Simulation summary

low-density amorphous InGaZnO$_4$ (4.75 g/cm³), Ga atom (bonded to 4 O; 3.17 Å from the defect) at interstitial H (charge -1; as H on metal; nearest metals In at 1.9 Å, In at 1.9 Å, Ga at 3.2 Å, Ga at 3.2 Å and Zn at 3.3 Å) by HSE06 on r2SCAN geometries (remark: such values missed their lab check; a learned potential made the glass; usually not the lowest form at this charge; includes a lasting rearrangement of the glass) -> quadrupole coupling C_Q of ⁷¹Ga -13.3 MHz